With r2SCAN ΔSCF on r2SCAN+rVV10 geometries, we obtain for a surface Zr atom (bonded to 6 O, and to N of the adsorbate; 1.2 Å below the adsorbate-free surface's top heavy atom) beside the adsorbed product of the step O-Hf(C5H5)(NMe2)2* + H2O → O-Hf(C5H5)(NMe2)(OH)* + HNMe2 (earlier: HfCp(NMe2)3 binds at O-H and loses NMe2 as HNMe2) on hydroxylated m-ZrO₂(-111) slab with 4.5 bridge-bonded OH per nm² of surface (surface coverage 0.75 nm⁻²) (remark: its lab check passed, but had no case like this; its calibration, in a metal, may not carry over; the product may have lower forms; less sure for a transition metal in a compound) a core-level Zr 3d5/2 binding energy (from the vacuum level of the adsorbate-free surface, calibrated to one measured line) of 186.28 eV.